First-principles data

Within vdW-DF3-opt2, a neutral C vacancy in NbAlC (P4/nmm) (48-atom supercell, elemental reference states) (remark: doubtful: it includes the strain energy of another functional's geometry) is found to have a defect formation energy of 0.3 eV.
Within r2SCAN-L, the (110) TiPd₄ surface (I4/m) (d_slab = 4.4 Å) is found to have a workfunction of 4.7 eV.
Within r2SCAN, the (110) BaIr₈P₄ surface (I4/m) (d_slab = 7.3 Å) is found to have a ⟨dNN⟩ of 2.348 Å, a separation of the film's two opposite outermost atomic planes of 5.526 Å and a shortest interatomic distance d_min of 2.223 Å.
S substituting for Te in HfPtSe2Te2 (P-3m1) (1 in 8) was studied in r2SCAN+rVV10, where its density of states N(E) averaged over approximately EF ± 0.4 eV equals 0.147 states/eV per atom.
Within PBEsol, La₄SbSe₃ (I4/mmm) is found to have a density of states N(E) averaged over approximately EF ± 0.4 eV of 0.563 states/eV per atom.
Within rVV10, the (100) UCuPO surface (P4/nmm) (d_slab = 7.4 Å) is found to have a workfunction of 3.9 eV.
Within PBEsol, Pd2CuAl4 (P4/mmm) is found to have a density of states N(E) averaged over approximately EF ± 0.4 eV of 0.301 states/eV per atom.
Within PET-OMat-S (machine-learned potential), FeMn2Co3Pt4 (Amm2) is found to have a volume per atom of 14 A^3/atom.
A two-dimensional structure of NbOBr₂ (niobium oxydibromide) (P1̄) (1 monolayer) was studied in rev-vdW-DF2, where its electron affinity (EA) equals 5.1 eV.
Within r2SCAN, Al-site Ni (site 1 of 3) in AgAl₅ (P3̄m1) (1-in-20 replacement) is found to have a substitutional energy of -0.8 eV.
Within r2SCAN, the (001) B-ditantalum pentoxide surface (C2/c) (d_slab = 8.0 Å) is found to have a surface energy σ of 1.7 J m⁻².
Measurements on bulk LuPO4 (I41/amd) find a band gap of 8.27 eV (approximate value). the (001) scheelite lutetium(III) phosphate surface (d_slab = 13.7 Å) was studied in HSE06, where its calculated smallest direct gap equals 6.729 eV.